compound & space group & system & theory & remark & result \\
\hline
orthorhombic Cd2HgSSe2 & #36 & (010) surface plane, d_slab = 11.0 Å & TASK & - & ionization energy 5.86 eV \\
Heusler MgNi2Sb & - & - & TM & doubtful: it includes the strain energy of another functional's geometry & formation energy -0.29 eV/atom \\